Computed values

- Zr2Se3Te (C2/m), 2D slab, 1 layer thick: r²SCAN+D3(BJ) VBM depth below vacuum 5.32 eV